First-principles data

DFT-PBEsol run on Pca2₁ ZrO2 with 3.12% Zn on cation sites, compensated by vacancies on 1.56% of O sites, (001) epitaxial film, biaxial strain of 0%, alloy modelled by one Zr31ZnO63 SQS, spatially uniform switching via a tetragonal structure (remark: not checked against measurements) finished: switching barrier = 30.0 meV per formula unit, energy of the reversed state relative to the start, with the dopants left in place = 7.0 meV per formula unit, spontaneous polarization (half the charge switched along c) = 49.8 μC/cm²
DFT (r2SCAN) run on polar orthorhombic (Pca21) ZrO2 with Zn on 6.25% of the cation sites and W on 6.25% of the cation sites, stress-free, one quasi-random Zr28Zn2W2O64 cell, uniform polarization reversal with oxygen crossing the cation planes, through Pbcm (remark: not checked against measurements) finished: switching barrier = 125.3 meV per formula unit, energy of the reversed state relative to the start, with the dopants left in place = 3.1 meV per formula unit, spontaneous polarization (half the charge switched along c) = 71.2 μC/cm²
DFT (LDA) run on w-Zn0.67Mg0.33O:Ca with Ca at 8.33% of cation sites, σ = 0, Zn28Mg16Ca4O48 SQS (one configuration), lowest path found for P reversal of 48 f.u., no constraint on the path (remark: not checked against measurements; its saddle is one of uniform reversal) finished: switching barrier = 40.0 meV per formula unit
DFT-PBEsol run on w-BeO:Mg with Mg at 4.17% of cation sites, cell relaxed to zero stress, single Be46Mg2O48 SQS, all units switched together via the layered hexagonal phase (remark: not checked against measurements) finished: switching barrier = 288.7 meV per formula unit, energy of the reversed state relative to the start, with the dopants left in place = 0.0 meV per formula unit
HSE06 on r2SCAN+rVV10 geometries run on calcium- and titanium-codoped wurtzite AlN, with 8.33% and 8.33% of cation sites occupied, respectively, (0001) film, +1% biaxial strain, Al40Ca4Ti4N48 SQS cell, homogeneous polarization switching via the h-BN-like structure (remark: not checked against measurements) finished: switching barrier = 295.3 meV per formula unit
HSE06 on r2SCAN+rVV10 geometries run on Pca2₁ HfO2 with 6.25% Ba on cation sites, compensated by vacancies on 3.12% of O sites, (111) film, +2% biaxial strain, one Hf30Ba2O62 SQS, lowest-barrier unconstrained switching path found, 32 f.u. (remark: not checked against measurements) finished: switching barrier = 52.1 meV per formula unit
HSE06 on r2SCAN+rVV10 geometries run on w-ZnO:Ca with Ca at 16.7% of cation sites, cell relaxed to zero stress, single Zn40Ca8O48 SQS, all units switched together via the layered hexagonal phase (remark: not checked against measurements) finished: switching barrier = 103.9 meV per formula unit
r2SCAN+rVV10 run on calcium- and titanium-codoped wurtzite GaN, with 16.7% and 16.7% of cation sites occupied, respectively, (0001) film, 0% biaxial strain, one Ga32Ca8Ti8N48 SQS, lowest-barrier unconstrained switching path found, 48 f.u. (remark: not checked against measurements) finished: switching barrier = 72.6 meV per formula unit
DFT (r2SCAN) run on polar orthorhombic (Pca21) Hf0.5Zr0.5O2 with Ce on 12.5% of the cation sites, (001) film at 0% biaxial strain, one quasi-random Hf14Zr14Ce4O64 cell, uniform polarization reversal with oxygen crossing the cation planes, through Pbcm (remark: not checked against measurements) finished: switching barrier = 160.4 meV per formula unit, energy of the reversed state relative to the start, with the dopants left in place = 0.1 meV per formula unit, spontaneous polarization (half the charge switched along c) = 72.4 μC/cm²
HSE06 on r2SCAN+rVV10 geometries run on polar orthorhombic (Pca21) Hf0.5Zr0.5O2 with La on 3.12% of the cation sites and H on 1.56% of the anion sites, zero stress, single Zr16Hf15LaO63H SQS, homogeneous polarization switching via the tetragonal phase (remark: not checked against measurements) finished: switching barrier = 59.7 meV per formula unit
HSE06 on r2SCAN+rVV10 geometries run on Pca2₁ Hf0.5Zr0.5O2 with La on 12.5% and Mo on 6.25% of the cation sites, zero stress, single Hf13Zr13La4Mo2O64 SQS, homogeneous polarization switching via the tetragonal phase (remark: not checked against measurements; probably an upper bound) finished: switching barrier = 5.0 meV per formula unit
r2SCAN+rVV10 run on polar Pca2₁ orthorhombic Hf0.5Zr0.5O2, (011) film, +3% biaxial strain, Hf16Zr16O64 SQS cell, homogeneous polarization switching with polar and spacer layers interchanged (remark: not checked against measurements) finished: switching barrier = 38.3 meV per formula unit, spontaneous polarization (half the charge switched along c) = 44.2 μC/cm², spontaneous polarization (normal to the film) = 30.3 μC/cm²
DFT (LDA) run on zinc- and silicon-codoped wurtzite GaN, with 8.33% and 8.33% of cation sites occupied, respectively, (0001) film, 0% biaxial strain, one Ga40Zn4Si4N48 SQS, lowest-barrier unconstrained switching path found, 48 f.u. (remark: not checked against measurements) finished: switching barrier = 110.4 meV per formula unit
r2SCAN+rVV10 run on boron- and gadolinium-codoped wurtzite AlN, with 8.33% and 8.33% of cation sites occupied, respectively, cell relaxed to zero stress, single Al40B4Gd4N48 SQS, all units switched together via the layered hexagonal phase (remark: not checked against measurements) finished: switching barrier = 288.7 meV per formula unit, energy of the reversed state relative to the start, with the dopants left in place = -6.9 meV per formula unit
DFT-PBEsol run on magnesium- and zirconium-codoped wurtzite GaN, with 8.33% and 8.33% of cation sites occupied, respectively, (0001) film, +2% biaxial strain, one Ga40Mg4Zr4N48 SQS, lowest-barrier unconstrained switching path found, 48 f.u. (remark: not checked against measurements) finished: switching barrier = 87.6 meV per formula unit
HSE06 on r2SCAN+rVV10 geometries run on Pca2₁ HfO2 with 6.25% Sc on cation sites, compensated by vacancies on 1.56% of O sites, ε = +1% (biaxial), (001) film, Hf30Sc2O63 SQS supercell, uniform P reversal, oxygen moving across the cation planes via a Pbcm structure (remark: not checked against measurements) finished: switching barrier = 198.2 meV per formula unit